First-principles data

compound & space group & theory & volume [Å³/atom] \\
\hline
Li$_2$YScGe$_2$ & P$\bar{4}$m2 & r2SCAN meta-GGA & 22.3 \\
CuAlSiO$_4$ & R$\bar{3}$ & r2SCAN+U & 12.0 \\
ordered CsSn$_{0.5}$Ge$_{0.5}$ & I$\bar{4}$c2 & r2SCAN meta-GGA & 43.3 \\
Ca$_2$Ni$_3$Ge & R$\bar{3}$m & r2SCAN+rVV10 & 15.7 \\